Calculated properties

## CuIn2LiS2Se2 (C2)
HSE06 results
mean bond length between the In site and its 4 nearest neighbours: 2.537 angstrom

## I4InO12Rb (C2)
HSE06 results
mean bond length between the In site and its 4 nearest neighbours: 2.155 angstrom